Simulation summary

crystal, case, functional, remark, result
Cl-covered Ge(110), "reaction GeCl2(g) + Cl* → GeCl3* (insertion in a surface bond) at a surface Ge atom, A = 1.36 nm² per surface cell", HSE06-D3(BJ)//r2SCAN+rVV10, not checked against measurements; includes the strain of a crowded layer, adsorption energy before reaction (negative if bound) -0.49 eV; reaction energy (from the separated reactants to the product) 0.50 eV
α-cristobalite SiO2(101) with a single-silanol surface concentration of 4.9 × 10¹⁴ cm⁻², "reaction Ge-O-H* + TiCl4 → Ge-O-TiCl3* + HCl (next cycle's ligand exchange; following O-H* + GeCl4 → O-GeCl3* + HCl and then O-GeCl3* + H2O → O-GeCl2(OH)* + HCl and then O-GeCl2(OH)* + H2O → O-GeCl(OH)2* + HCl and then O-GeCl(OH)2* + H2O → O-Ge(OH)3* + HCl; the grafted Ge is bonded to one O of the surface), in-plane supercell area of 1.63 nm²", rev-vdW-DF2//r2SCAN+rVV10, not checked against measurements, "adsorption energy before reaction (negative if bound) -0.66 eV; reaction energy (from the separated reactants to the separated products) -0.19 eV; reaction energy (from the separated reactants to the adsorbed products, before desorption) -0.69 eV; desorption energy of the gaseous product 0.51 eV"
clean adatom-covered Si(111)-(2×2) surface, "reaction Sb(CH3)3(g) → Sb(CH3)2* + CH3* (dissociative adsorption; Sb(CH3)2 goes to the Si rest atom and CH3 to the Si adatom) at an adatom and the nearest rest atom (bare Si and bare Si), A = 1.54 nm² per surface cell", r2SCAN+rVV10, not checked against measurements; the path was followed in a higher electronic state; the surface has already gained unpaired spins, adsorption energy before reaction (negative if bound) -1.14 eV